- MnAu4Zn3 (P4/mmm): r2SCAN elastic constant (C11) 141 GPa, elastic constant (C12) 124 GPa, elastic constant (C13) 128 GPa, elastic constant (C33) 139 GPa, elastic constant (C44) 54.8 GPa, elastic constant (C66) 57.4 GPa
- BaAu2SnTe4 (I222): r²SCAN+rVV10 elastic constant (C44) 8.2 GPa, elastic constant (C55) 12.2 GPa, elastic constant (C66) 16.7 GPa
- V3O5F3 (Cc): r²SCAN+U elastic constant (C11) 138 GPa, elastic constant (C12) 32.8 GPa, elastic constant (C13) 28.9 GPa, elastic constant (C22) 110 GPa, elastic constant (C23) 23.4 GPa, elastic constant (C33) 151 GPa
- YBiFe2O6 (R3): r²SCAN+U elastic constant (C15) -1.0 GPa